DFT results

When an isolated sheet of monoclinic PtSn$_{3}$S$_{8}$ (P2/m) (2 layers) is calculated with r²SCAN+D3(BJ), the IP is 6.71 eV.
When palmierite-type Mo$_{2}$PbK$_{2}$O$_{8}$ is calculated with r2SCAN (remark: doubtful), the CBM effective mass is 1.54 m_0.